CuAl4 (space group I4/mmm) was studied in GGA-PBEsol, where its density of states within about 0.2 eV of the Fermi level equals 0.338 states/eV per atom.